Task: estimate the ωB97M-V/C-PCM//B3LYP-D4 result for the rupture of the Si–N linkage of Si(NHSiH3)3–NH2 (a molecular model of silicon nitride) by H3PO4 and H3O⁺ acting together in water (associative mechanism, 3 additional explicit waters, preformed etchant complex at 1 mol/L) (remark: this method missed its lab check; ωB97M-V's Si-N barriers are far below those from measured etch rates).
Answer: Gibbs energy barrier at 25 °C (largest rise from the reactants or any minimum reached first) 12.2 kJ/mol and log10 of the Eyring rate per bond in s⁻¹ (25 °C, 1 mol/L of preassociated etchant) 10.6

Q: What does r²SCAN give for a Ga atom (bonded to 4 O; 3.66 Å from the defect) at interstitial H (charge -1; as H on metal; nearest metals Zn at 1.6 Å, Zn at 1.6 Å, Ga at 2.7 Å, Ga at 3.0 Å and Ga at 3.4 Å) in amorphous Ga-Zn-O with Ga:Zn = 1:1 (remark: not checked against measurements; a learned potential made the glass; usually not the lowest form at this charge; includes a lasting rearrangement of the glass; without the cell's charged background, about 0.2 eV higher per unit of positive charge; with the core hole its sign may differ)?
A: The initial-state Ga 1s binding-energy shift (relative to its element's mean in the defect-free film) is -0.35 eV and the initial-state Ga 1s binding-energy shift (relative to the same atom without the defect) is -0.17 eV.

Q: What does rev-vdW-DF2 give for the reaction Rh(CH2CHCH2)3* + O* → Rh(CH2CHCH2)2* + CH2CHCH2O* on Rh(111) precovered with 5.7 CO per nm² (lateral cell area: 1.57 nm²) (remark: this method missed its lab check on clean surfaces' barriers; an adsorbed state may be short-lived; the barrier may be too low, as DFT didn't follow the whole path; DFT didn't follow the whole path)?
A: The activation barrier from the separately adsorbed reactants is 1.55 eV.

Q: What does r2SCAN+rVV10//rev-vdW-DF2 give for the reaction Co(acac)3* → Co(acac)2* + acac* on Co/Si-terminated CoSi(100) precovered with 14.1 Si per nm² (1.56 nm² cell, acac: acetylacetonate) (remark: the same calculation in rev-vdW-DF2 missed its lab check on clean surfaces' barriers; the surface itself rearranges; the energy of spin polarization is rev-vdW-DF2's; the slab's lower magnetic state isn't used)?
A: The activation barrier from the adsorbed reactant is 0.51 eV.